Calculated properties

Calculations on an Os monomer at a B step, the kind with triangular microfacets, on Os(0001) with r2SCAN+rVV10 yield a distance to the nearest Os atom (at the step's foot) of 2.49 Å, a Bader charge (at the step's foot) of -0.14 e and a magnitude of its Hirshfeld spin moment (at the step's foot) of 0.67 μB.